formula & symmetry & case & method & remark & result \\
\hline
titanium manganese rhodium germanide TiMnRhGe & F-43m & (001) in-plane biaxial strain of +1.6% & LDA & - & softest optical mode frequency at q = 0 (negative if unstable) 208.2 cm-1 \\
chalcostibite CuSbS2 & Pnma & +1% uniaxial strain along [001], other dimensions held & GGA-PBEsol & - & total energy per atom referenced to zero strain 0.597 meV/atom; uniaxial stress σ (positive in tension) 0.937 GPa \\
antiperovskite Co4N & - & (111) in-plane biaxial strain of +1.5% & SevenNet-0 (machine-learned potential) & - & volume 10.4 Å³/atom \\
LaAgZnIn intermetallic & F-43m & - & MACE-MPA-0 (machine-learned potential) & - & volume 23.1 Å³/atom \\
Ga4BAs3Sb2 & Cm & - & PET-OMat-S (machine-learned potential) & - & Debye temperature from elastic constants 310.1 K \\
SiSnO4 & Cmmm & - & PET-OMAD-S (machine-learned potential) & - & orientation-averaged phonon thermal conductivity at room temperature 30.89 W m-1 K-1; lattice thermal conductivity (κxx + κyy + κzz)/3 at room temperature with one isotope per element 32.22 W m-1 K-1 \\
NbTaCo intermetallic & Imma & - & WC & doubtful: it includes the strain energy of another functional's geometry & formation enthalpy -0.05 eV atom⁻¹ \\
Fe4Co5 intermetallic & I4/mmm & - & MACE-MPA-0 (machine-learned potential) & - & c11 275.1 GPa; c12 42.91 GPa; c13 127.5 GPa; c33 184.7 GPa; c44 105.5 GPa \\
ZrIrGa5 intermetallic & P4/mmm & - & PET-OMat-S (machine-learned potential) & - & volume 17.5 Å³/atom \\
BaSrScAsO6 & F-43m & - & MACE-MPA-0 (machine-learned potential) & - & bulk elastic modulus 150 GPa \\
Sn5C4Ge & I-4m2 & - & GGA-PBEsol & - & formation enthalpy 0.74 eV atom⁻¹ \\
barium cobalt carbide BaCo2C2 & I4/mmm & - & BLYP & - & formation enthalpy -0.09 eV atom⁻¹ \\
CuGeP2 & I-42d & - & HSE & - & formation enthalpy -0.01 eV atom⁻¹ \\
Ca3CdF4Cl4 & Pm & - & rVV10 & doubtful & harmonic mean of the directional hole effective masses 2.124 m0 \\
cesium sodium zinc fluoride Cs2NaZnF6 & Fm-3m & external pressure of 8 GPa & HSEsol & without LO-TO splitting & highest-frequency Γ mode without LO–TO splitting 474 cm-1 \\
HgGa2Se2 & C2/m & - & DD-RSH-CAM & - & calculated energy band gap 1.88 eV \\
K2PbSeTe & P2_1/m & - & r²SCAN & - & average high-frequency dielectric constant 5.028; zero-frequency electronic refractive index (directional average) 2.242 \\
CsCl-type KH & Pm-3m & -1.2% biaxial strain in the (001) plane & r2SCAN+D4 & - & total energy per atom referenced to zero strain 0.962 meV/atom; average in-plane stress (tensile positive) -0.703 GPa \\
NbAu3 intermetallic & P4/mmm & - & HSE & - & volume 17.4 Å³/atom \\
barium strontium lanthanum iodide BaSrLa2I10 & C2 & - & AM05 & - & volume 39.1 Å³/atom \\
MgPd5 intermetallic & Cmmm & (001) in-plane biaxial strain of +1.2% & HSE & - & softest optical mode frequency at q = 0 (negative if unstable) 112.7 cm-1 \\
barium rhodium arsenide BaRh2As & R-3m & - & GGA-PBEsol & doubtful & c-axis resistivity scaling figure of merit (ρ0λ) 39.12 10⁻¹⁶ Ω m² \\
magnesium zinc oxide MgZnO2 & P4/mmm & uniaxial [110] strain of +3%, laterally clamped & BEEF-vdW & - & total energy per atom referenced to zero strain 5.479 meV/atom; uniaxial stress σ (positive in tension) 5.874 GPa \\
Pb3CdSn2S6 & Amm2 & - & r²SCAN & - & formation enthalpy -0.59 eV atom⁻¹ \\